formula; space group; system; theory; remark; result; experiment
Mg2SiO4; P-3m1, No. 164; In_Si, x_In = 12.5%; SOGGA11; -; "M_tot per cell 0.999 Bohr magnetons; largest on-site spin moment 0.205 Bohr magnetons"; -
In3P2Sb; Cm; Zn substituting for In (site 6 of 6), 1 in 18; LDA; doubtful: it includes the strain energy of another functional's geometry; substitution energy 0.04 eV; -
Ca2PbBr6; C2/m, No. 12; -; rVV10; -; "modulus of rigidity (Hill average) 8.26 GPa; Young's modulus (Voigt–Reuss–Hill average) 21.57 GPa; ν_VRH 0.306"; -
La6AlSb2; P-62m; -; HSE12; -; calculated band gap 0.00 eV; -
Cu2CdSiS4; Pmn21; -; DD-RSH-CAM; -; "calculated widest DOS gap near the Fermi level E_F 2.990 eV; calculated gap between the highest occupied and lowest unoccupied levels 2.990 eV"; band gap = 2.45 eV (orthorhombic)
Fe4PtNi; -; (110)-cut slab, thickness t ≈ 8 Å (ordered-cell indices), Co substitution at the outermost Fe sites; PBEsol; -; "nearest-neighbor distance averaged over all atoms 2.428 Å; distance between the outermost atomic planes 6.322 Å; separation between a replacement atom and the closest atom in the rest of the thin film 2.379 Å"; -
IrSnTe4; C2/m, No. 12; -; r2SCAN; -; mean density of states in a window of roughly ±0.2 eV centred on E_F 0.375 states/eV per atom; -
TiSi3C4; Amm2, No. 38; vanadium incorporated on the Ti sublattice, 1 out of 6; SevenNet-0 (machine-learned potential); -; substitution energy 1.12 eV; -